## Mo(110)-(2×1) with 0.5 ML of O in threefold hollow sites, surface Mo atom (bonded to O and 10 Mo, and to N of the adsorbate; 1.1 Å below the adsorbate-free surface's top heavy atom; one of 2 alike) beside reacted HfCp(NMe2)3 (split into C9H17HfN2 (on Mo and O) and C2H6N (on Mo)), adsorbed at a surface density of 0.89 × 10¹⁴ per cm²
RPBE ΔSCF on r²SCAN+rVV10 geometries results
remark: its lab check passed, but had no case like this; other products may be lower
Mo 3d5/2 XPS peak position on a Fermi-referenced binding-energy scale calibrated with one measured line: 228.14 eV
Mo 3d5/2 core-level shift with respect to the substrate line: 0.25 eV